Calculated properties

Within LDA on r2SCAN+rVV10 geometries, a free-standing (211) film of 5 cation layers cut from antipolar orthorhombic (Pbca) HfO2 (indexed on a 10.0 × 5.2 × 5.0 Å cell, at +1.5% biaxial strain, bare) (remark: not checked against measurements) is found to have a surface energy γ (mean of both faces, relative to the equally strained crystal) of 1.61 J/m², an energy with respect to strain-free monoclinic bulk (P21/c) of 528.6 meV per cation, a bulk energy difference ΔE (equally strained parent crystal minus unstrained monoclinic P21/c) of 66.1 meV per cation and a vacuum-level difference ΔE<sub>vac</sub> between the two sides (absolute value) of 0.00 eV.
An O atom (bonded to 2 Ga and 1 Zn; 2.94 Å from the defect) at interstitial H (charge +1; as a hydroxyl; nearest metals In at 2.4 Å, In at 2.6 Å, Ga at 2.9 Å, In at 3.0 Å and Ga at 3.1 Å) in InGaZnO<sub>4</sub> in the amorphous state was studied in HSE06 on r2SCAN geometries (remark: such values missed their lab check; a learned potential made the glass), where its ¹⁷O QCC (C_Q) equals 6.08 MHz.
RuO4 adsorbed on a full inhibitor layer of CF3COOH (bound by CF3COOH + OH* → C2O2F3* + H2O; 3.4 per nm²), less one molecule per cell, on non-crystalline SiO<sub>2</sub> with 4.1 surface OH groups per square nanometer (surface cell area 1.45 nm²) was studied in transition-state theory on ωB97M-V//r2SCAN+rVV10 (remark: not checked against measurements; one patch of a glass that a learned potential made; the slab has a lower form; with estimated vibrations), where its activation energy for molecular desorption from the Arrhenius equation at 250 °C equals 0.37 eV, its log10 of the rate coefficient for molecular desorption in s⁻¹ at 150 °C equals 11.0, its log10 of the rate coefficient for molecular desorption in s⁻¹ at 250 °C equals 11.8 and its log10 of the rate coefficient for molecular desorption in s⁻¹ at 350 °C equals 12.4.
the decomposition of surface-bound HCO to surface-bound CO and hydrogen adatom on Ru(10-11) was studied in harmonic transition-state theory on optB88-vdW//rev-vdW-DF2 (remark: the same calculation in rev-vdW-DF2 missed its lab check on barriers), where its log10 k<sub>fwd</sub> (s⁻¹) at 200 °C equals 8.3, its log10 k<sub>fwd</sub> (s⁻¹) at 300 °C equals 9.2, its log10 k<sub>fwd</sub> (s⁻¹) at 400 °C equals 9.9 and its log10 of the reverse rate constant in s⁻¹ at 300 °C, per site at unit coverages equals 2.1.
A Ta atom (in Cl3Ta; bonded to 3 Cl, and to 4 Mo of the surface) of reacted TaCl5 (split into Cl3Ta (on Mo) and 2 × Cl (on Mo)) on Mo(110) (clean surface) (θ = 0.89 nm⁻²) was studied in RPBE ΔSCF on r2SCAN+rVV10 geometries (remark: its lab check passed, but had no case like this; its calibration, in a metal, may not carry over; other products may be lower; less sure for a transition metal in a compound), where its BE(Ta 4f7/2) relative to the Fermi edge with single-line experimental calibration equals 23.45 eV.
Within r2SCAN+rVV10, the reaction Si-H* + SiH2(NEt2)2 → Si-SiH2(NEt2)* + HNEt2 (ligand exchange on a hydrogen-ended surface) on H-saturated Si(100)-(2×1) dimer surface, one H per dimer atom (1.18 nm² supercell) (remark: not checked against measurements; a higher saddle may lie on the way; a lower path may exist; crowded by its periodic images; the saddle covers only part of the step; the saddle may be that of another motion) is found to have a surface reaction barrier from the adsorbed reactant, E<sub>act</sub> of 0.96 eV, a transition-state energy relative to the separated reactants of 0.36 eV and an overall reaction barrier, maximum energy rise from any state to a subsequent state, including product desorption of 0.96 eV.